Simulation summary

crystal  space group  case  functional  remark  result
H₇Na₃Si  P4/mbm, tetragonal  -  PBEsol  -  energy of formation -0.13 eV/atom
Al₂S₁₁Si₄  P1̄, triclinic  -  r2SCAN+D3(BJ)  -  volume 23.7 Å³/atom
C₂Pd₆Si  P6̄, hexagonal  -  r2SCAN  -  volume 12.9 Å³/atom
F₆In₂Ti  P3̄m1, trigonal  -  PBEsol  without LO-TO splitting  top optical phonon 572 cm-1
C3Te2  Cmce  at 8 GPa  LDA  -  density of states within about 0.4 eV of the Fermi level 0.394 states/eV per atom
C₁₀H₄F₂O₂Se  Pnma, orthorhombic  -  rVV10  -  bulk modulus 15 GPa
Ba₄Pd  Pm3̄m, cubic  -  MACE-MPA-0 (machine-learned potential)  -  shear modulus (Hill average) 6.90 GPa; Young's modulus (Hill average) 17.98 GPa; elastic constant C11 27.45 GPa; elastic constant C12 9.09 GPa; elastic constant C44 5.69 GPa; Poisson's ratio (Hill average) 0.303
Cd2STe  Amm2  -  rev-vdW-DF2  -  density of states within about 0.2 eV of the Fermi level 0.259 states/eV per atom; mean Fermi velocity 5.493 10⁵ m/s
Br₆CdGe₂  C2/m, monoclinic  -  rev-vdW-DF2  -  energy of formation -0.90 eV/atom
Se₂Te₄V₃  P3m1, trigonal  ferromagnetically ordered  MGGAC  -  net moment 0.34 μB/atom
AlBr₁₂In₃  C2, monoclinic  +2.4% biaxial strain parallel to (100), zero out-of-plane strain  GAM  -  calculated band gap 2.54 eV
Ba₃Bi₄Sc₂  C2/m, monoclinic  -  PBEsol  doubtful: the gap is so narrow that the bands may be inverted  hole mass (harmonic mean over directions) 0.405 m_e
Ti2Nb3Co5  P4/mmm  on the lattice of Ti2Nb3Ru5  PBEsol+SOC  -  density of states within about 0.2 eV of the Fermi level 1.097 states/eV per atom; largest spin moment on one atom 1.453 μB; largest orbital moment on one atom, in size 0.077 μB
GeMn₄Si₃Sr₂  Amm2, orthorhombic  at p = 2 GPa  r2SCAN  doubtful: the run may have ended in a false, metastable or unconverged electronic or spin state  density of states within about 0.2 eV of the Fermi level 0.530 states/eV per atom; spin polarisation near the Fermi level -19.94 %; largest spin moment on one atom 2.649 μB
AlO₈Ta₂Y  I4̄, tetragonal  -  PBEsol  -  volume 10.7 Å³/atom
Au₃W  Pmmn, orthorhombic  uniaxial strain ∥ [010]: +1.5%  PET-OMat-S (machine-learned potential)  -  volume 17.4 Å³/atom
Cd₂HgMg₃Te₆  Cm, monoclinic  uniaxial strain ∥ [100]: -1.5%  HSE06  -  longest distance from Te to its first shell of neighbours 2.845 Å; mean transverse strain 0.505 %
CCl₂F₃I  Cmce, orthorhombic  -  SOGGA11-X  -  calculated smallest direct gap 5.323 eV
LiOsCl6  R-3m  at 1 GPa  MGGAC  -  largest spin moment on one atom 2.104 μB
C4HN5  P21/c  -  GW (G0W0@PBEsol)  -  calculated smallest direct gap 6.600 eV
ScMnSi  P4/nmm  -  PBEsol+DMFT  -  largest lasting moment of a d shell in the paramagnet 1.870 μB; largest instantaneous moment of a d shell 2.564 μB
LaPdAl  P-6m2  -  LDA  -  density of states within about 0.2 eV of the Fermi level 0.870 states/eV per atom; mean Fermi velocity 4.127 10⁵ m/s
CGeSn  P2/c, monoclinic  -  r2SCAN  -  volume 19.6 Å³/atom
Cr₅Ta  Cmmm, orthorhombic  -  revTPSS  -  density of states within about 0.2 eV of the Fermi level 0.610 states/eV per atom